| Crystal | System | Method | Remark | p contribution to the site's PAW-sphere spin magnetisation [electrons] |
|---|---|---|---|---|
| ferroelectric orthorhombic HfO<sub>2</sub> | aluminum–nitrogen complex (AlHf–NO), charge -1, spin 1/2, on the O site with 3 Hf at a mean 2.10 Å, about C1 symmetry, nucleus: N with 1 Al at 1.97 Å and 2 Hf at 2.22 to 2.23 Å, part of the defect and with the most spin | HSE06 | the electron may be partly the host's own | 0.535 |